First-principles data

1. SrMg3Si2 (space group C2/m), at 600 K: r2SCAN (remark: metallic, and in good metals electrons carry most of the heat; the lattice part leaves out scattering by electrons, so may be too high) κL 1.2 W/(m K), kL (no isotope scattering) 1.2 W/(m K), lattice thermal conductivity κL for 100 nm grains 1.1 W/(m K), phononic thermal diffusivity 0.69 mm²/s, ρc_v 1.78 MJ/(m³ K), Cv-weighted anharmonic phonon linewidth as % of frequency 4.8
2. SrVO3 (space group P-1, #2), at a temperature of 300 K: r2SCAN+U lattice thermal conductivity κL in the a direction 3.2 W/(m K), κph ∥ b 2.3 W/(m K), c-axis lattice thermal conductivity 2.2 W/(m K)
3. YAsS4 (space group P-1), at 600 K: r2SCAN+rVV10 κL 1.2 W/(m K), kL (no isotope scattering) 1.2 W/(m K), lattice thermal conductivity κL for 100 nm grains 1.0 W/(m K), phononic thermal diffusivity 0.75 mm²/s, ρc_v 1.64 MJ/(m³ K), Cv-weighted anharmonic phonon linewidth as % of frequency 3.9
4. MgSi2B12 (space group Pnma, #62), at a temperature of 300 K: r2SCAN κL 22 W/(m K), kL (no isotope scattering) 23 W/(m K), lattice thermal conductivity κL for 100 nm grains 9.4 W/(m K), phononic thermal diffusivity 9.7 mm²/s, ρc_v 2.27 MJ/(m³ K), Cv-weighted anharmonic phonon linewidth as % of frequency 0.70
5. CoGaAlO4 (space group P4_1, #76), at a temperature of 600 K: r2SCAN+U lattice thermal conductivity κL in the a direction 11 W/(m K), κph ∥ b 11 W/(m K), c-axis lattice thermal conductivity 12 W/(m K)
6. HgZnSe2 (space group Pna2_1, #33), at a temperature of 300 K: r2SCAN+rVV10 lattice thermal conductivity κL in the a direction 0.71 W/(m K), κph ∥ b 0.79 W/(m K), c-axis lattice thermal conductivity 0.79 W/(m K)
7. ZnGa2SeS3 (space group P1), at 600 K: r2SCAN lattice thermal conductivity κL in the a direction 4.9 W/(m K), κph ∥ b 5.0 W/(m K), c-axis lattice thermal conductivity 6.1 W/(m K)
8. CeMnAsO (space group P4/nmm, #129), at a temperature of 600 K: r2SCAN lattice thermal conductivity κL in the a direction 5.0 W/(m K), κph ∥ b 5.0 W/(m K), c-axis lattice thermal conductivity 1.8 W/(m K)
9. Sb2O5 (space group C2/c, #15), at a temperature of 300 K: r2SCAN lattice thermal conductivity κL in the a direction 14 W/(m K), κph ∥ b 17 W/(m K), c-axis lattice thermal conductivity 20 W/(m K)
10. La4N2Te2Se (space group C2/m, #12), at a temperature of 300 K: r2SCAN+rVV10 κL 2.9 W/(m K), kL (no isotope scattering) 2.9 W/(m K), lattice thermal conductivity κL for 100 nm grains 2.2 W/(m K), phononic thermal diffusivity 2.0 mm²/s, ρc_v 1.40 MJ/(m³ K), Cv-weighted anharmonic phonon linewidth as % of frequency 1.4
11. SrY2Si3O10 (space group P-1), at 600 K: r2SCAN κL 1.8 W/(m K), kL (no isotope scattering) 1.9 W/(m K), lattice thermal conductivity κL for 100 nm grains 1.7 W/(m K), phononic thermal diffusivity 0.65 mm²/s, ρc_v 2.85 MJ/(m³ K), Cv-weighted anharmonic phonon linewidth as % of frequency 3.9
12. BaCaZnP2 (space group Cmc21), at 600 K: r2SCAN+rVV10 lattice thermal conductivity κL in the a direction 1.9 W/(m K), κph ∥ b 1.1 W/(m K), c-axis lattice thermal conductivity 1.3 W/(m K)
13. Ba2SnSe3F2 (space group Pnma, #62), at a temperature of 300 K: r2SCAN+rVV10 lattice thermal conductivity κL in the a direction 2.4 W/(m K), κph ∥ b 1.9 W/(m K), c-axis lattice thermal conductivity 1.7 W/(m K)
14. Ba2TeSe5 (space group Cm), at 300 K: r2SCAN+rVV10 κL 0.83 W/(m K), kL (no isotope scattering) 0.84 W/(m K), lattice thermal conductivity κL for 100 nm grains 0.66 W/(m K), phononic thermal diffusivity 0.64 mm²/s, ρc_v 1.31 MJ/(m³ K), Cv-weighted anharmonic phonon linewidth as % of frequency 4.2
15. MgSnAsP (space group I2_12_12_1, #24), at a temperature of 300 K: r2SCAN+rVV10 lattice thermal conductivity κL in the a direction 12 W/(m K), κph ∥ b 13 W/(m K), c-axis lattice thermal conductivity 13 W/(m K)
16. Y6Al2SiS14 (space group P3), at 300 K: r2SCAN lattice thermal conductivity κL in the a direction 1.7 W/(m K), κph ∥ b 1.7 W/(m K), c-axis lattice thermal conductivity 1.9 W/(m K)